When CoBa$_{2}$B$_{6}$O$_{12}$ (space group R$\bar{3}$) is calculated with r2SCAN+U, the formation energy is -2.8 eV atom⁻¹.

When Al$_{2}$TiLi (space group I4/mmm) is calculated with r²SCAN, the formation energy is -0.1 eV atom⁻¹.

When InBiS$_{3}$ (space group Pnma) is calculated with r2SCAN+rVV10, the formation energy is -0.6 eV atom⁻¹.

When GaCsSO$_{3}$Cl$_{3}$F (space group P1) is calculated with r2SCAN+rVV10, the formation energy is -1.8 eV atom⁻¹.

We ran r2SCAN+rVV10 on AlScDy$_{3}$S$_{7}$ (space group P6$_{3}$) and found that its formation energy is -2.1 eV atom⁻¹.

We ran r2SCAN+U on VCa$_{2}$O$_{4}$ (space group P2$_{1}$/c) and found that its formation energy is -3.0 eV atom⁻¹.

We ran r2SCAN+rVV10 on rubidium germanium iodide (space group R3m) and found that its formation energy is -0.7 eV atom⁻¹.

When NbGeAs$_{3}$ (space group R3m) is calculated with HSE, the formation energy is -0.2 eV atom⁻¹.

We ran r²SCAN on NbLaBa$_{2}$O$_{6}$ (space group P2$_{1}$/c) and found that its formation energy is -3.3 eV atom⁻¹.

When LiTiIrSi (space group F-43m) is calculated with r²SCAN, the formation energy is -0.9 eV atom⁻¹.

When Cu$_{2}$AsO$_{4}$ (space group P$\bar{1}$) is calculated with r2SCAN+U, the formation energy is -1.1 eV atom⁻¹.

We ran HSEsol on tungsten trioxide (space group P3) and found that its formation energy is -2.1 eV atom⁻¹. Experimentally, WO3 (P21/c) has a formation enthalpy of -201.45 kcal/mol (298 K, yellow form).

When NiS2 (space group P-3m1) is calculated with r2SCAN+rVV10, the formation energy is -0.3 eV atom⁻¹. In experiments on NiS2 (Pa-3), the formation enthalpy is -131.4 kJ/mol (298 K).

When Hf5Ta7C8 (space group R3m) is calculated with r²SCAN, the formation energy is -0.9 eV atom⁻¹.

When GaAl(H$_{2}$S)BrCl$_{5}$·H$_{2}$O (space group P1) is calculated with r2SCAN+rVV10, the formation energy is -1.2 eV atom⁻¹.

When Re$_{5}$Si$_{3}$ (space group I4/mcm) is calculated with LDA, the formation energy is -0.1 eV atom⁻¹. When Re5Si3 (I4/mcm) is measured, the formation enthalpy is -157.3 kJ/mol (tetragonal, 298 K, uncertainty 62.8 kJ/mol).

We ran r2SCAN+U on Pt$_{2}$ZnCu$_{5}$O$_{8}$ (space group Immm) and found that its formation energy is -0.9 eV atom⁻¹.

When Mo3SBr3 (space group R-3) is calculated with r²SCAN, the formation energy is -0.5 eV atom⁻¹.

We ran r2SCAN+rVV10 on TaTl$_{3}$Te$_{4}$ (space group I$\bar{4}$3m) and found that its formation energy is -0.4 eV atom⁻¹.

We ran r²SCAN on AuLa$_{2}$Si$_{3}$ (space group P$\bar{6}$m2) and found that its formation energy is -0.8 eV atom⁻¹.

When SrMnC$_{2}$O$_{6}$ (space group P6$_{3}$/m) is calculated with r2SCAN+U, the formation energy is -2.2 eV atom⁻¹.

We ran r2SCAN+rVV10 on Pd$_{3}$CuO$_{4}$ (space group Pmna) and found that its formation energy is -0.7 eV atom⁻¹.

When NbV2 (space group Fd-3m) is calculated with r2SCAN+rVV10, the formation energy is 0.0 eV atom⁻¹.

We ran r2SCAN+rVV10 on gallium vanadate (space group R$\bar{3}$) and found that its formation energy is -2.3 eV atom⁻¹.